formula, case, method, remark, force acting on the projectile [eV/Å], projectile distance to the closest silicon atom [angstrom], vertical distance of the projectile below the host's top atom (negative above it) [angstrom]
"α-quartz SiO2(0001) bearing 9.7 nm⁻² geminal silanols, OH-to-Cl exchanged at 6.3 nm⁻²", "one impact of a neutral 50 eV Ar atom, incident along the normal, aimed at a point 0.1 Å from the highest Si atom, on a line that passes 1.97 Å from Cl 2.7 Å above the top and 1.32 Å from H 1.7 Å above the top, slab at 0 K, at the moment of the greatest force on the projectile", r2SCAN molecular dynamics, "one trajectory, not a mean", 42.5, 1.62, -0.35